DFT results

monoclinic CaPtBr<sub>5</sub> [C2/c] by r2SCAN+rVV10 => interband part of Im ε(ω) at a photon energy of 3 eV 3.2, interband part of Im ε(ω) at a photon energy of 5 eV 2.9
yttrium manganese aluminum carbide (YMn2Al2C) [P4/mmm] by DFT-r2SCAN => interband part of Im ε(ω) at a photon energy of 3 eV 14, interband part of Im ε(ω) at a photon energy of 5 eV 7.9
hexagonal ScPt<sub>3</sub> [P6<sub>3</sub>/mmc] by DFT-r2SCAN => smallest platinum–platinum separation d<sub>min</sub> 2.74 Å, closest Sc–Pt contact distance 2.81 Å
monoclinic KSnCl<sub>2</sub>F [P2<sub>1</sub>/m] by r2SCAN+SOC => spin-orbit-induced spin splitting in the valence band 0.00 meV, valence-band linear Rashba/Dresselhaus spin-splitting coefficient 0.00 eV Å, conduction-band spin splitting 0.00 meV, conduction-band spin-splitting constant α 0.00 eV Å
Pr2Ni12P7 [P-6] by DFT-r2SCAN => bulk modulus 173 GPa
tetragonal Sr<sub>2</sub>MgIr<sub>3</sub>Sb<sub>4</sub> [P-4m2] by DFT-r2SCAN => electric field gradient V<sub>zz</sub> at Sr -1.56 ×10²¹ V/m², Sr quadrupolar asymmetry parameter η<sub>Q</sub> 0.97, magnitude of C<sub>Q</sub>(Sr) 11.5 MHz, highest-frequency Sr NQR line 1.77 MHz, electric field gradient V<sub>zz</sub> at Mg -0.20 ×10²¹ V/m², Mg quadrupolar asymmetry parameter η<sub>Q</sub> 0.00
orthorhombic La<sub>2</sub>Cu<sub>2</sub>Al [Immm] by DFT-r2SCAN => σ<sub>abs</sub>/V for a small spherical nanoparticle in water at λ = 400–700 nm 22 μm²/μm³, σ<sub>abs</sub>/V for a small spherical nanoparticle in water at λ = 700–1350 nm 4.5 μm²/μm³
monoclinic Fr<sub>3</sub>YF<sub>7</sub> [Cm] by r2SCAN+SOC => anisotropy constant K 0.0063 MJ/m³, magnetocrystalline anisotropy energy 0.0052 meV per magnetic atom
monoclinic C<sub>10</sub>H<sub>20</sub>N<sub>2</sub>NiS<sub>4</sub> [P2<sub>1</sub>/c] by DFT-HSE06 => computed band gap E<sub>g</sub> 3.50 eV
BaInAs [P3m1] by r2SCAN+rVV10 => average electron effective mass 0.49 m_e
triclinic C<sub>16</sub>H<sub>28</sub>N<sub>10</sub>O<sub>10</sub>Zn [P-1] by r2SCAN+rVV10 => electric field gradient V<sub>zz</sub> at Zn -3.67 ×10²¹ V/m², Zn quadrupolar asymmetry parameter η<sub>Q</sub> 0.43, magnitude of C<sub>Q</sub>(Zn) 10.8 MHz, highest-frequency Zn NQR line 3.14 MHz
orthorhombic NdGeSi [Imma] by DFT-r2SCAN => bulk resistivity times mean free path along the axis where the product is largest 22.5 ×10⁻¹⁶ Ω m²
triclinic C<sub>17</sub>H<sub>18</sub>N<sub>2</sub>S<sub>2</sub> [P-1] by r2SCAN+rVV10 => hole effective mass along a direction 9° from [10−1] 3.1 m_e, hole effective mass along a direction 15° from [101] 4.9 m_e, hole mass 9° off the (010) normal 9.4 m_e
trigonal NaSrCuF<sub>6</sub> [P312] by DFT-r2SCAN => energy separation to the next valence band of the same spin 0.00 eV
monoclinic RbTl<sub>2</sub>NpBr<sub>6</sub> [P2<sub>1</sub>/c] by r2SCAN+U => energy above the convex hull 30 meV/atom, mass density 5.17 g/cm³
cubic Sr<sub>6</sub>AmO<sub>8</sub> [Fm-3m] by DFT-r2SCAN => Am atomic magnetic moment μ(Am) 4.60 Bohr magnetons
strontiohurlbutite (SrBe<sub>2</sub>(PO<sub>4</sub>)<sub>2</sub>) by DFT-HSE06 => computed band gap E<sub>g</sub> 7.73 eV
monoclinic CaCr(PO<sub>4</sub>)<sub>2</sub> [C2/m] by r2SCAN+U => mean Bader atomic volume of calcium 12.4 Å^3, mean Bader atomic volume of chromium 6.8 Å^3, mean Bader atomic volume of phosphorus 2.8 Å^3, mean Bader atomic volume of oxygen 14.4 Å^3
monoclinic Sr<sub>2</sub>YAgSe<sub>4</sub> [P2/m] by r2SCAN+rVV10 => hole effective mass along b 0.30 m_e, effective hole mass m<sub>h</sub> parallel to [101] 0.67 m_e, hole effective mass along a direction 2° from [10−1] 4.1 m_e
V4Mo3Fe [P4/mmm] by DFT-r2SCAN => electric field gradient V<sub>zz</sub> at Fe -2.99 ×10²¹ V/m², Fe quadrupolar asymmetry parameter η<sub>Q</sub> 0.00
RhH2F6 [C2/c] by r2SCAN+rVV10 => average electron effective mass 36.00 m_e
triclinic TaTe<sub>4</sub>I [P-1] by r2SCAN+rVV10 => bulk-to-shear modulus ratio 2.04, speed of sound (longitudinal) 2.25 km s⁻¹, shear sound velocity 1.23 km s⁻¹, mean sound speed 1.37 km s⁻¹, θ<sub>Debye</sub> 127 K, minimum lattice thermal conductivity κ<sub>min</sub> 0.26 W/mK
tetragonal MnAu<sub>5</sub>Zn<sub>4</sub> [P4/mmm] by DFT-r2SCAN => electron occupation of the 3d subshell per manganese atom 5.5, occupied Mn 3d band center relative to the Fermi level -3.41 eV, electron occupation of the 5d subshell per gold atom 9.8, occupied Au 5d band center relative to the Fermi level -5.13 eV, electron occupation of the 3d subshell per zinc atom 10, occupied Zn 3d band center relative to the Fermi level -7.90 eV
tetragonal MoNi<sub>9</sub>Sn<sub>2</sub> [P4/mmm] by DFT-r2SCAN => orbital-resolved DOS at E<sub>F</sub> for Mo 4d (eV⁻¹ per Mo atom) 1.97, orbital-resolved DOS at E<sub>F</sub> for Ni 3d (eV⁻¹ per Ni atom) 0.70, orbital-resolved DOS at E<sub>F</sub> for Sn 5s (eV⁻¹ per Sn atom) 0.017, orbital-resolved DOS at E<sub>F</sub> for Sn 5p (eV⁻¹ per Sn atom) 0.42
orthorhombic YbPtGe [Pnma] by DFT-r2SCAN => closest Pt–Ge contact distance 2.54 Å, closest Yb–Pt contact distance 2.98 Å
orthorhombic SrSc<sub>2</sub>S<sub>4</sub> [Pnma] by DFT-r2SCAN => elastic constant C<sub>11</sub> 125 GPa, elastic constant C<sub>12</sub> 38.3 GPa, elastic constant C<sub>13</sub> 47.7 GPa, elastic constant C<sub>22</sub> 144 GPa, elastic constant C<sub>23</sub> 50.2 GPa, elastic constant C<sub>33</sub> 138 GPa
rhombohedral NaAuH<sub>2</sub> [R-3m] by r2SCAN+SOC => spin-orbit-induced spin splitting in the valence band 0.00 meV, valence-band linear Rashba/Dresselhaus spin-splitting coefficient 0.00 eV Å, conduction-band spin splitting 0.00 meV, conduction-band spin-splitting constant α 0.00 eV Å
orthorhombic MgTlSb [Pnma] by r2SCAN+rVV10 shifted to the HSE06 gap => computed absorption edge offset above E<sub>g</sub> 0.53 eV, absorption threshold for vertical transitions at α = 10 μm⁻¹ 1.51 eV, direct-transition absorption coefficient α(589 nm) 80 per μm, theoretical maximum power conversion efficiency of a 0.5 μm thick solar cell from direct absorption 13.3 %
monoclinic Ba<sub>2</sub>Rh [C2/m] by r2SCAN+rVV10 => bare plasma frequency ω<sub>pl</sub> 2.37 eV, √⟨v_F²⟩ 3.56 ×10⁵ m/s, ρλ 33.1 ×10⁻¹⁶ Ω m², plasma frequency along the direction where it is lowest 1.95 eV, maximum plasma frequency 2.59 eV, figure of merit ρλ along the optimal transport axis 27.6 ×10⁻¹⁶ Ω m²
SrNi2Sn2O7 [I4/mmm] by r2SCAN+U => density of states effective mass for electrons 0.31 m_e, effective density of states at the conduction band edge at room temperature 4.3e+18 cm⁻³, energy offset of the next same-spin conduction band 1.56 eV, hole effective mass m<sub>h</sub>* 1.9 m_e, hole DOS mass m<sub>dh</sub> 3.8 m_e, hole effective density of states (Nv) at room temperature 1.8e+20 cm⁻³
Sr2FeTaO6 [P21/c] by r2SCAN+U => largest on-site spin moment (sphere-integrated) 4.03 Bohr magnetons, energy of the most stable non-altermagnetic spin configuration with respect to the most stable altermagnetic one -17 meV per magnetic atom
NaIrPbH6 [F-43m] by DFT-r2SCAN => closest Ir–H contact distance 1.67 Å, closest Na–H contact distance 2.63 Å, closest Pb–H contact distance 2.63 Å